First-principles data

[HSE06] wurtzite aluminum nitride [P63mc, No. 186], defect pair of a N vacancy and a Ga-for-Al substitution, charge 0, spin 1/2, about C1 symmetry: sum of Al atomic spin populations = 0.42 electrons, sum of Ga atomic spin populations = 0.27 electrons, sum of N atomic spin populations = 0.31 electrons
[r2SCAN on HSE06 geometries] α-alumina, Ru-for-Al substitution, charge +2, spin 3/2, about C3 symmetry: sum of Al atomic spin populations = 0.05 electrons, sum of O atomic spin populations = 0.95 electrons, sum of Ru atomic spin populations = 2.00 electrons